Computed values

| Compound | Symmetry | System | Functional | Remark | Result |
|---|---|---|---|---|---|
| Mn₂CrGeS₆ | No. 146 | - | MS-B86bl | - | density of states N(E) averaged over approximately E_F ± 0.4 eV 0.507 states/eV per atom; spin polarization around the Fermi energy -20.75 %; maximum local spin moment 3.169 μB |
| Ca₂MnAlO₅ | No. 8 | Sn_Al, substituted fraction x = 1/4 | r2SCAN+rVV10 | - | density of states N(E) averaged over approximately E_F ± 0.4 eV 0.038 states/eV per atom; spin polarization around the Fermi energy 88.52 %; total spin moment per cell 17 μB; maximum local spin moment 3.615 μB |
| Ga₄AlAsSb₄ | No. 160 | Ge_Ga (site 4 of 4), 8.33% Ge-doped | HSE06 | - | density of states N(E) averaged over approximately E_F ± 0.4 eV 0.124 states/eV per atom |
| CaMgAl₄ | No. 216 | Cd_Al, 6.25% Cd-doped | HSE06 | - | density of states N(E) averaged over approximately E_F ± 0.4 eV 0.452 states/eV per atom |
| rutile ruthenia | - | Na_Ru, substituted fraction x = 1/8 | SOGGA | - | density of states N(E) averaged over approximately E_F ± 0.4 eV 0.558 states/eV per atom |
| Rb₂AcOsO₆ | No. 225 | - | v2-sregTM | - | density of states N(E) averaged over approximately E_F ± 0.4 eV 0.494 states/eV per atom |
| ZrTiSb2 | P21 | neutral Zr vacancy, 32-atom cell | r2SCAN | - | density of states N(E) averaged over approximately E_F ± 0.4 eV 0.589 states/eV per atom |
| La₂Cu₉Mn₃P₇ | No. 174 | Te_P (next to 3 Cu and 6 Mn), substituted fraction x = 1/14 | r2SCAN | not the ground state | density of states N(E) averaged over approximately E_F ± 0.4 eV 0.218 states/eV per atom; spin polarization around the Fermi energy -42.46 %; total spin moment per cell 28.68 μB; maximum local spin moment 4.151 μB |
| Au₃Al₂ | No. 62 | Cu_Au (next to 6 Al and 4 Au), substituted fraction x = 1/24 | HSE12s | - | density of states N(E) averaged over approximately E_F ± 0.4 eV 0.194 states/eV per atom |
| Ca₂InGaP₂ | No. 99 | - | AM05 | - | density of states N(E) averaged over approximately E_F ± 0.4 eV 0.279 states/eV per atom |
| Ti8Al3 | C2/m | Zn substituting for Al (next to 12 Ti), 1 in 9 | PBEsol | - | density of states N(E) averaged over approximately E_F ± 0.4 eV 1.059 states/eV per atom |
| Ba₃Zn₂Sn₂ | No. 12 | Hg_Zn, substituted fraction x = 1/8 | HSE06 | - | density of states N(E) averaged over approximately E_F ± 0.4 eV 0.436 states/eV per atom |
| La₆CN₂O₃ | No. 12 | Laᵢ[0], supercell of 36 atoms | WC | - | density of states N(E) averaged over approximately E_F ± 0.4 eV 0.327 states/eV per atom |
| CaAu2Ge2 | I4/mmm | - | AM05 | - | density of states N(E) averaged over approximately E_F ± 0.4 eV 0.319 states/eV per atom |
| Hf₃Fe | No. 63 | - | PBEsol | - | density of states N(E) averaged over approximately E_F ± 0.4 eV 1.165 states/eV per atom |
| Ti₂Co₂Cu₂GaAl | No. 115 | - | SOGGA | - | density of states N(E) averaged over approximately E_F ± 0.4 eV 0.756 states/eV per atom |
| TiNb₃C₂N₂ | No. 139 | v_Nb[0] (next to 4 C and 2 N), supercell of 32 atoms | r2SCAN+D3(BJ)-ATM+SOC | - | density of states N(E) averaged over approximately E_F ± 0.4 eV 0.326 states/eV per atom |
| Y₂Pd₆B | No. 123 | v_Pd[0] (12-fold site), supercell of 36 atoms | HISS | - | density of states N(E) averaged over approximately E_F ± 0.4 eV 0.260 states/eV per atom |
| YScZn₆ | No. 123 | Au_Zn (next to 2 Sc, 2 Y and 10 Zn), substituted fraction x = 1/24 | MS1 | - | density of states N(E) averaged over approximately E_F ± 0.4 eV 0.268 states/eV per atom |
| LaYP2 | R-3m | Se substituting for P, 12.5% Se | optB88-vdW | - | density of states N(E) averaged over approximately E_F ± 0.4 eV 0.171 states/eV per atom |
| Nb₂W₂STe₇ | No. 156 | - | r2SCAN+rVV10 | - | density of states N(E) averaged over approximately E_F ± 0.4 eV 0.460 states/eV per atom |
| CrRh₂Ni₅ | No. 55 | v_Ni[0] (site 1 of 3), supercell of 32 atoms | HSE06 | - | density of states N(E) averaged over approximately E_F ± 0.4 eV 0.401 states/eV per atom; spin polarization around the Fermi energy -14.14 %; maximum local spin moment 3.093 μB |
| SrTaNiAs₂ | No. 22 | - | r2SCAN | - | density of states N(E) averaged over approximately E_F ± 0.4 eV 0.643 states/eV per atom; Voigt–Reuss–Hill shear modulus 27.38 GPa; Young's modulus (Voigt–Reuss–Hill average) 73.63 GPa; ν_H 0.345; longitudinal sound velocity v_l (polycrystalline) 3.884 km s⁻¹; transverse sound velocity v_t of the polycrystalline aggregate 1.891 km s⁻¹ |
| ZrNi₂Si₂ | No. 139 | - | LDA | - | density of states N(E) averaged over approximately E_F ± 0.4 eV 0.607 states/eV per atom |
| BaPd3Ge | Imma | - | r2SCAN+SOC | - | density of states N(E) averaged over approximately E_F ± 0.4 eV 0.400 states/eV per atom |
| Ag3Al5 | P2/m | neutral Ag-on-Al antisite (next to 3 Ag and 9 Al), 32-atom cell | rev-vdW-DF2 | - | density of states N(E) averaged over approximately E_F ± 0.4 eV 0.315 states/eV per atom |
| MgLa₂Zn₄Si₃ | No. 21 | Al_Zn (site 1 of 3), substituted fraction x = 1/12 | HSE06 | - | density of states N(E) averaged over approximately E_F ± 0.4 eV 0.278 states/eV per atom |
| ScNbB₃ | No. 63 | - | HSE06 | - | density of states N(E) averaged over approximately E_F ± 0.4 eV 0.235 states/eV per atom |
| RuNi₂Pt₃ | No. 38 | - | PBEsol | - | density of states N(E) averaged over approximately E_F ± 0.4 eV 1.678 states/eV per atom; spin polarization around the Fermi energy -11.90 %; maximum local spin moment 0.557 μB; mixing enthalpy with respect to Amm2 RuNi₅ and Amm2 RuPt₅ -61.35 meV atom⁻¹ |
| Mo₂GaC MAX phase | No. 194 | Pt_Mo, substituted fraction x = 1/16 | HISS | - | density of states N(E) averaged over approximately E_F ± 0.4 eV 0.366 states/eV per atom |
| Hf₆C₅ | No. 166 | Nb_Hf (site 2 of 3), substituted fraction x = 1/18 | HISS | - | density of states N(E) averaged over approximately E_F ± 0.4 eV 0.318 states/eV per atom |
| Mn₂Pd₉Al | No. 123 | v_Pd[0] (site 3 of 4), supercell of 48 atoms | PBEsol | - | density of states N(E) averaged over approximately E_F ± 0.4 eV 0.844 states/eV per atom; spin polarization around the Fermi energy 8.51 %; total spin moment per cell 33.94 μB; maximum local spin moment 3.892 μB |